First-principles data

formula	symmetry	functional	result
BaZnCl4	Pbcn	HSE06	calculated minimum vertical gap between the valence and conduction bands 6.25 eV; bandgap calculated with spin–orbit coupling (SOC) 6.23 eV
Ga2Te3	Cc, no. 9	r²SCAN	calculated minimum vertical gap between the valence and conduction bands 1.20 eV